Simulation summary

According to HISS, a silicon antisite on the carbon site adjacent to a hydrogen interstitial in 4H-silicon carbide (k-type C site, M = 1 μB (q = 0), M = 0 μB (q = -1), metastable structure at q = 0) (remark: one charge is never the lowest (negative U); such values missed their lab check) has an emission linewidth at 0 K for electron capture by the 0 charge state of 0.42 eV and a full width at half maximum of the emission band at 0 K for hole capture at charge -1 of 0.37 eV.